## theta-aluminum oxide, Hf_Al center, charge 0, spin 1/2, on the Al site with 6 O at a mean 1.93 Å, about Cs symmetry, nucleus: Al with 4 O at 1.76 to 1.79 Å, 3.0 Å from the atom with the most spin, mean of 2 alike
PBEsol on HSE06 geometries results
remark: the isotropic part lacks core polarization
isotropic component of the aluminum-27 hyperfine interaction: 30.8 MHz
axial part b of the aluminum-27 hyperfine interaction (A∥ = A_iso + 2b): 5.53 MHz

## aluminum nitride, Li_Al–S_N center, charge 0, spin 1/2, about Cs symmetry, nucleus: Al with 4 N at 1.89 to 1.90 Å, 2.82 Å from the atom with the most spin
r²SCAN on HSE06 geometries results
remark: the isotropic part lacks core polarization
isotropic component of the aluminum-27 hyperfine interaction: 6.66 MHz
axial part b of the aluminum-27 hyperfine interaction (A∥ = A_iso + 2b): 0.38 MHz

## hafnia (space group #29), Al_Hf–N_O center, charge -1, spin 1/2, on the O site with 3 Hf at a mean 2.10 Å, about C1 symmetry, nucleus: Al with 5 O at 1.92 to 2.09 Å and 1 N at 1.97 Å, part of the defect, 1.97 Å from the atom with the most spin
hybrid DFT (HSE06) results
remark: the electron may be partly the host's own; the isotropic part lacks core polarization
isotropic component of the aluminum-27 hyperfine interaction: -37.1 MHz
axial part b of the aluminum-27 hyperfine interaction (A∥ = A_iso + 2b): 0.86 MHz